Simulation summary

CuAu-ordered In0.5Ga0.5Sb by DFT (r2SCAN) (remark: doubtful: it includes the strain energy of another functional's geometry) -> energy relative to the composition-weighted average of InSb and GaSb in their F-43m forms 17.87 meV/atom